Calculations on δ′-NbN (+1.6% axial strain in the [0001] direction) with SevenNet-l3i5 (machine-learned potential) yield a strain energy per atom of 3.710 meV atom⁻¹ and a longitudinal stress in uniaxial tension (+) or compression (−) of 7.180 GPa.
With PET-OMat-S (machine-learned potential), we obtain for Ge3N4 (space group P31c) (+1.2% biaxial strain in the (11-20) plane) a strain energy per atom of 3.626 meV atom⁻¹ and a mean in-plane stress (negative in compression) of 3.816 GPa.
With PBEsol, we obtain for CuAu-type CuInS2 ((001) in-plane biaxial strain of +1%, no out-of-plane cell relaxation) a strain energy per atom of 2.091 meV atom⁻¹ and a mean in-plane stress (negative in compression) of 1.581 GPa.
With r2SCAN+D3(BJ), we obtain for hexagonal PtS2 (space group P63mc) (ε_biax = +1.6% in the (0001) plane) a strain energy per atom of 6.801 meV atom⁻¹ and a mean in-plane stress (negative in compression) of 3.543 GPa.
Calculations on monoclinic Cu4SnSiS6 (space group Cm) ((001) in-plane biaxial strain of -3.6%, no out-of-plane cell relaxation) with PET-OMat-S (machine-learned potential) yield a strain energy per atom of 27.14 meV atom⁻¹ and a mean in-plane stress (negative in compression) of -6.871 GPa.
With rigid-ion Morse (force field), we obtain for thortveitite-type Sc2Ge2O7 (space group C2/m) ((100) in-plane biaxial strain of +1.5%, no out-of-plane cell relaxation) a strain energy per atom of 6.497 meV atom⁻¹ and a mean in-plane stress (negative in compression) of 5.310 GPa.
With PET-MAD-S 1.6+D3(BJ) (machine-learned potential), we obtain for rhombohedral Mg2Cd3S3Se2 (space group R3m) ((0001) in-plane biaxial strain of +3%, no out-of-plane cell relaxation) a strain energy per atom of 17.24 meV atom⁻¹ and a mean in-plane stress (negative in compression) of 3.437 GPa.
With MACE-MPA-0 (machine-learned potential), we obtain for orthorhombic TaVGa (space group Imma) (ε_biax = +0.5% in the (100) plane) a strain energy per atom of 0.760 meV atom⁻¹ and a mean in-plane stress (negative in compression) of 1.576 GPa.
Calculations on Na2ThP2 (space group P-3m1) (+4.5% uniaxial strain along [0001], other dimensions held) with PET-OMat-S+D3(BJ) (machine-learned potential) yield a strain energy per atom of 8.669 meV atom⁻¹ and a longitudinal stress in uniaxial tension (+) or compression (−) of 2.386 GPa.
Calculations on WSSe (space group P-3m1) (-2.4% biaxial strain in the (0001) plane, other dimensions held) with rev-vdW-DF2 yield a strain energy per atom of 20.13 meV atom⁻¹ and a mean in-plane stress (negative in compression) of -6.946 GPa.
With PET-OMAD-S (machine-learned potential), we obtain for monoclinic Cd2MgHg2ZnS6 (space group Cm) (ε_biax = -2% in the (001) plane) a strain energy per atom of 4.453 meV atom⁻¹ and a mean in-plane stress (negative in compression) of -1.525 GPa.
Calculations on diamond (C) (ε_biax = +1.5% in the (110) plane) with GFN1-xTB (tight binding) yield a strain energy per atom of 10.47 meV atom⁻¹ and a mean in-plane stress (negative in compression) of 19.59 GPa.
Calculations on orthorhombic Cd2HgZnSe3S (space group Pmm2) (ε_biax = -2.4% in the (001) plane) with r2SCAN yield a strain energy per atom of 5.033 meV atom⁻¹ and a mean in-plane stress (negative in compression) of -1.306 GPa.
With PBEsol, we obtain for tausonite (SrTiO3) (applied [110]–[001] shear of +2.25%) a strain energy per atom of 2.158 meV atom⁻¹ and a σ_shear of 2.573 GPa.
With PET-OMat-S+D3(BJ) (machine-learned potential), we obtain for Cd2Zn3SSe4 (space group R3m) (-4.5% biaxial strain in the (11-20) plane) a strain energy per atom of 29.56 meV atom⁻¹ and a mean in-plane stress (negative in compression) of -4.181 GPa.
With LDA, we obtain for stannite Cu2ZnGeSe4 (space group I-42m) (-1% biaxial strain in the (001) plane) a strain energy per atom of 1.187 meV atom⁻¹ and a mean in-plane stress (negative in compression) of -0.870 GPa.
Calculations on 21R-SiC (+2.4% axial strain in the [1-100] direction) with r2SCAN yield a strain energy per atom of 8.968 meV atom⁻¹ and a longitudinal stress in uniaxial tension (+) or compression (−) of 11.50 GPa.
Calculations on orthorhombic ScAlN2 (space group Pmmn) (+3% axial strain in the [100] direction) with AM05 yield a strain energy per atom of 12.16 meV atom⁻¹ and a longitudinal stress in uniaxial tension (+) or compression (−) of 12.87 GPa.
With PBEsol, we obtain for tetragonal GeO2 (+1.6% axial strain in the [001] direction) a strain energy per atom of 2.958 meV atom⁻¹ and a longitudinal stress in uniaxial tension (+) or compression (−) of 6.228 GPa.
With PBEsol, we obtain for rhombohedral Ga5P2As2Sb (space group R3m) (ε_biax = +1% in the (10-10) plane) a strain energy per atom of 1.770 meV atom⁻¹ and a mean in-plane stress (negative in compression) of 1.318 GPa.
With vdW-DF-C09, we obtain for rhombohedral Bi2Te3 (space group R-3m) (-3.6% uniaxial strain along [1-100]) a strain energy per atom of 6.887 meV atom⁻¹ and a longitudinal stress in uniaxial tension (+) or compression (−) of -1.743 GPa.
With MACE-MPA-0 (machine-learned potential), we obtain for tetragonal GeSi3 (space group I-42d) (+3% axial strain in the [100] direction) a strain energy per atom of 5.038 meV atom⁻¹ and a longitudinal stress in uniaxial tension (+) or compression (−) of 2.639 GPa.
With r2SCAN, we obtain for wurtzite ZnS (space group P63mc) (-1.6% uniaxial strain along [11-20]) a strain energy per atom of 1.545 meV atom⁻¹ and a longitudinal stress in uniaxial tension (+) or compression (−) of -1.550 GPa.
Calculations on wurtzite BeO (applied [1-100]–[11-20] shear of +6.75%) with PBEsol+D3(BJ) yield a strain energy per atom of 15.21 meV atom⁻¹ and a σ_shear of 10.69 GPa.